Computed values

tetragonal ordered Hf0.875Ti0.125C (P4/mmm), V_{Hf}⁰ (site 4 of 4), 32-atom cell, from the pure elements by r2SCAN meta-GGA → formation enthalpy 9.55 eV
Hf2CoGe2 (P4/mbm) by DFT (PBEsol) → volume 16.0 Å³/atom
tetragonal Hf4Fe(100) (I4/m), 7.7 Å film by HISS → net magnetization 0.18 Bohr magnetons per atom
fcc gold(0001), 9.8 Å film by DFT (PBEsol) → average distance from each atom to its closest neighbor 2.874 angstrom, extent of the slab's atomic coordinates along the surface normal 7.060 angstrom, shortest interatomic distance d_min 2.864 angstrom
Ruddlesden-Popper dibarium stannate (I4/mmm), Ge_{O} (next to 1 Sn), 1 in 20 by DFT (PBEsol) → calculated highest occupied to lowest unoccupied eigenvalue gap 0.740 eV
monoclinic VSn3SSe7 (Pm), 2D sheet, 2 layers by HSE06+D3(BJ) → maximum atom-resolved spin moment 1.508 μ_B
LaScPtNiZn4 (Amm2) by HISS → calculated energy gap 0.00 eV
tetragonal ScCoC2(100) (P4/nmm), 11.6 Å film by HSE06 hybrid DFT (remark: doubtful: it includes the strain energy of another functional's geometry) → surface energy σ 2.32 J m-2
orthorhombic LaCo2SiN (Cmcm) by DFT (PBEsol) → bulk modulus B 170 GPa
M'-ytterbium orthotantalate(010), 5.3 Å film by HSE06 hybrid DFT (remark: 4f levels left out) → calculated energy gap 6.36 eV
Cs2KIrF6 (Fm-3m), (110) surface, 6.4 Å film by BLYP → surface energy σ 0.36 J m-2
rhombohedral Zn2BiSbO6 (R-3), V_{Zn}⁰, 40-atom cell, from the pure elements by r2SCAN+D3(BJ)-ATM → formation enthalpy 4.86 eV